formula; system; functional; remark; energy difference between the two topmost valence bands at K [meV]; difference in mean electrostatic potential at the atomic sites (upper layer minus lower) [mV]
untwisted double-layer MoS2 with staggered AbA BcB stacking order; under a vertical pressure of 1 GPa, sites lettered from the bottom, anions in capitals; rev-vdW-DF2 with spin-orbit coupling; not checked against measurements; 85; -75.3